Calculated properties

According to HSE06, MgTiPt2Sb2 (space group I-42d) has a calculated smallest direct band-gap energy E_g,dir of 1.05 eV, a calculated E_gap with SO coupling of 0.99 eV and a calculated E_g^dir (with SOC) of 0.99 eV.
At the GW (G0W0 from r²SCAN) level, M-type LuO4Ta (space group C2/c) shows a calculated smallest direct band-gap energy E_g,dir of 6.49 eV, a quasiparticle residue at the top of the valence band of 0.78, a quasiparticle residue at the bottom of the conduction band of 0.82, a calculated E_gap with SO coupling of 6.30 eV and a calculated E_g^dir (with SOC) of 6.43 eV.
At the r²SCAN+rVV10 level, NaNbOCl4 (space group C2) shows a calculated smallest direct band-gap energy E_g,dir of 2.76 eV.
According to HSE06, C12H20Cl2N2OPt (space group P-1) has a calculated smallest direct band-gap energy E_g,dir of 4.20 eV, a calculated E_gap with SO coupling of 4.15 eV and a calculated E_g^dir (with SOC) of 4.16 eV.
According to HSE06, La3N5Se2Ta2 (space group I4/mmm) has a calculated smallest direct band-gap energy E_g,dir of 0.89 eV, a calculated E_gap with SO coupling of 0.71 eV and a calculated E_g^dir (with SOC) of 0.71 eV.
At the HSE06 level, O9S3V (space group Cc) shows a calculated smallest direct band-gap energy E_g,dir of 1.58 eV.
According to HSE06, AgBr8Mn2Tl (space group P-3) has a calculated smallest direct band-gap energy E_g,dir of 0.41 eV.
At the HSE06 level, AsF5N2 (space group P1) shows a calculated smallest direct band-gap energy E_g,dir of 8.13 eV and a calculated E_gap with SO coupling of 7.93 eV.
At the HSE06 level, Br8Ga3Rb (space group C2/m) shows a calculated smallest direct band-gap energy E_g,dir of 4.10 eV and a calculated E_gap with SO coupling of 4.04 eV.
At the HSE06 level, LaSeTeTl (space group R3m) shows a calculated smallest direct band-gap energy E_g,dir of 2.54 eV, a calculated E_gap with SO coupling of 1.63 eV and a calculated E_g^dir (with SOC) of 2.24 eV.
At the HSE06 level, As3KO12Sn2 (space group R-3c) shows a calculated smallest direct band-gap energy E_g,dir of 4.17 eV, a calculated E_gap with SO coupling of 4.17 eV and a calculated E_g^dir (with SOC) of 4.17 eV.
According to HSE06, AgMnO8Se2 (space group P-1) has a calculated smallest direct band-gap energy E_g,dir of 3.04 eV.